First-principles data

[B3LYP-D4/C-PCM with no outer waters] [In(C2H3O2)3(H2O)3](aq), octahedral, singlet, ligand bound by 3 carboxyl O; ligand, in any protonation state: acetate: minimum In–O_carboxyl bond distance = 2.160 Å, maximum bond length d(In–O) to the ligand's carboxyl oxygen = 2.165 Å, min. In–water bond length = 2.227 Å, d_max(In–OH2) = 2.232 Å